Calculated properties

SnPt2S6 (space group P-3m1)
functional: PBE+D3(BJ)
cell volume per atom: 19.1 Å^3/atom

Ca2In2O5 (space group C2/c)
functional: PBEsol
incompressibility: 114 GPa